Simulation summary

Crystal; Symmetry; Theory; avg. Bader charge (La) [e]; avg. Bader charge (Y) [e]; avg. Bader charge (Sb) [e]
YLa2Sb3; P-3m1, #164; r2SCAN+rVV10; 1.59; 1.75; -1.64